crystal, symmetry, theory, volume [Å³/atom]
In2Ag2TeSe3, C2, r2SCAN+rVV10, 29.0